First-principles data

When a neutral Si-on-Al antisite (4-fold site) in orthorhombic Sr₂Pt₄Al₃Si (space group C222) (pure-element reservoirs, 30-atom supercell) is calculated with PET-MAD-S 1.6 (machine-learned potential), the formation energy is 0.29 eV. We ran r²SCAN on a Mg dopant on a Ca site in tetragonal RbCaH₂F (space group P4/mmm) (1 of 6 replaced) and found that its substitution energy is 1.02 eV. When a neutral Sr-on-Bi antisite (4-fold site) in SrPd2Bi2 (space group P-1) (30-atom cell, from the pure elements) is calculated with r2SCAN+rVV10+SOC (remark: doubtful: it includes the strain energy of another functional's geometry), the formation energy is -0.51 eV. When monoclinic Bi₃AsSe₂ (space group C2/c) is calculated with HSE, the density of states within about 0.4 eV of the Fermi level is 0.495 states/eV per atom. When an As dopant on a P site in trigonal Mg₃Pb₃P₂TeO₁₄ (space group P321) (1 of 4 replaced) is calculated with HSE (remark: doubtful: it includes the strain energy of another functional's geometry), the substitution energy is 4.30 eV. When the (1 0 0) facet of tetragonal YRhPO (space group P4/nmm) (7.8 Å slab) is calculated with MS-B86bl, the theoretical band gap is 0.00 eV. We ran HSE on Y substituting for Sc in Sc2MnS4 (space group I41/amd) (1 in 8) (remark: not the ground state) and found that its theoretical widest gap near the Fermi level is 1.715 eV, its theoretical gap between filled and empty levels is 1.715 eV, its net spin moment of the cell is 20 μB and its largest spin moment on one atom is 4.388 μB. We ran r²SCAN on a neutral Zr-on-Ir antisite in cubic ZrNbMoIr (space group F4̄3m) (32-atom supercell) and found that its density of states within about 0.4 eV of the Fermi level is 0.469 states/eV per atom.